Computed values

Hf2N in Pnnm, (010) surface, 13.6 Å film | MVS | E_vac − EF: 3.98 eV
WMn2Si(110) slab in Fm-3m, 4.1 Å thick film | r²SCAN+SOC (remark: doubtful) | E_vac − EF: 4.84 eV
MnPdNiGa(100) slab in I-4m2, 9.5 Å thick film | HSE06 | E_vac − EF: 4.26 eV
TiCrC(11-20) slab in R3m, 8.9 Å thick film | MS-B86bl | E_vac − EF: 3.05 eV